When [Nb(O2)3(H2O)]⁻(aq) (roughly capped octahedral, singlet, ligand bound by 6 O; ligand, in any protonation state: peroxide) is calculated with ωB97M-V/SMD//B3LYP-D4 with no outer waters, the HOMO energy is -9.127 eV, the E_LUMO (possibly a diffuse state) is 0.764 eV, the continuum-model energy of solvation is -351.1 kJ/mol and the magnitude of the dipole moment with the center of mass as origin is 11.16 D.
When [WO2F(OH)2(H2O)]⁻(aq) (distorted octahedral, singlet) is calculated with ωB97M-V/SMD//B3LYP-D4 with no outer waters, the HOMO energy is -10.412 eV, the E_LUMO (possibly a diffuse state) is 0.855 eV, the continuum-model energy of solvation is -317.7 kJ/mol and the magnitude of the dipole moment with the center of mass as origin is 8.61 D.